First-principles data

compound & case & theory & remark & ¹¹⁵In nuclear quadrupole coupling constant (C_Q) [MHz] \\
\hline
melt-quenched amorphous InGaZnO4 (quench rate 270 K/ps) & In atom (bonded to 6 O at 2.05 to 2.50 Å), quenched structure 7, no defects & r2SCAN with semicore states & such values missed their lab check, which had only other elements; a learned potential made the glass & 389 \\